Computed values

Ga2 In1 Te2 [R3m, No. 160] | HSE06 | density of states within about 0.2 eV of the Fermi level: 0.272 states/eV per atom
Ba4 S2 Se1 Te1 [Pmmm, No. 47], +1.5% [001] uniaxial strain, lateral dimensions fixed | PBEsol | static permittivity: 20
Ag5 Cu1 [P4/mmm, No. 123] | r2SCAN | energy of formation: 0.0 eV/atom
Cd1 Na2 Se2 [P3m1, No. 156] | PBEsol | energy of formation: -0.8 eV/atom
K1 Na1 O6 Zr2 [Cm, No. 8] | SevenNet-0 (machine-learned potential) | volume: 15 Å³/atom
Si4 Sr1 Y1 [I-4m2, No. 119], fixed SrYAl<sub>4</sub> cell | r2SCAN | density of states within about 0.2 eV of the Fermi level: 0.429 states/eV per atom
Mg1 Mo1 Pd6 [P4/mmm, No. 123] | LAK | energy of formation: -0.2 eV/atom
Ag1 Zr5 [P4/mmm, No. 123] | PET-MAD-S 1.6 (machine-learned potential) | elastic constant C44: 52.88 GPa | Poisson's ratio (Hill average): 0.351 | longitudinal speed of sound in a polycrystal: 4.077 km/s | transverse speed of sound in a polycrystal: 1.952 km/s | elastic Debye temperature: 231.6 K
Lu2Zn2AsSbO2 [P4mm] | r2SCAN (remark: doubtful) | hole mass (harmonic mean over directions): 0.308 m_e
Cl1 F2 K1 [R-3m, No. 166] | PBEsol | mean electron mass: 1.28 m_e
Be1 Cl4 Cu2 [I-42m, No. 121], under 16 GPa pressure | PBEsol | volume: 15 Å³/atom
Rb1 Te1 [Pbam, No. 55] | r2SCAN | lowest optical phonon at the zone centre (negative if imaginary): 26.67 cm⁻¹
Ba1 N1 O2 Ta1 [P4mm, No. 99] | HSE06 | volume: 14 Å³/atom
Cd1 Sn1 [Pm-3m, No. 221] | HSE03 | volume: 26 Å³/atom
B1 Cu4 Ni2 Ti2 [I4/mmm, No. 139] | r2SCAN+rVV10 | energy of formation: 0.0 eV/atom
Co1 Ir3 Nb4 [I4/mmm, No. 139] | RPA@r2SCAN | energy of mixing from NbIr and NbCo in the P4/mmm structure: 10.52 meV/atom
Mg2 N2 Sr1 [P-3m1, No. 164] | AM05 | computed band gap: 1.8 eV
Cs2 O4 P1 Tl1 [Imm2, No. 44] | r2SCAN (remark: doubtful) | mean electron mass: 0.93 m_e
Ru1 Sc5 [C2/m, No. 12] | r2SCAN | mean distance from the Ru site to its 8 nearest neighbours: 2.758 Å
Al4AsSb3 [I-42m] | r2SCAN | mean electron mass: 0.24 m_e
Sc4AgZn [P4/mmm] | TPSS | density of states within about 0.2 eV of the Fermi level: 1.563 states/eV per atom
Cd1 Pd1 Rh1 Zn1 [F-43m, No. 216] | LDA | lowest optical phonon at the zone centre (negative if imaginary): 159.1 cm⁻¹
Al4 Ge2 La1 Ni1 [R-3m, No. 166], biaxial ε<sub>∥</sub> = +1%, (0001) plane | HISS+SOC | computed band gap: 0.0 eV
S1 Se1 Sn2 Te2 [P3m1, No. 156] | HSEsol | density of states within about 0.2 eV of the Fermi level: 0.229 states/eV per atom